Task: estimate the rev-vdW-DF2 result for the Rh(CH2CHCH2)(CO)2* + H* → Rh(CO)2* + CH3CHCH2* step on the (110) surface of RhAl, Al/Rh-terminated and precovered with 7.9 H per nm² (surface cell area 1.01 nm²) (remark: the barrier may be too low, as DFT didn't follow the whole path; DFT didn't follow the whole path).
Answer: rhodium-carbon distance in the activated complex (bond being broken) 2.24 Å, C-H separation at the saddle point for the nascent bond 1.81 Å, absolute value of the transition-state imaginary frequency, frozen slab 637 1/cm, q_Bader(ads) at the TS -1.19 e and zero-point energy correction to the forward activation energy -0.04 eV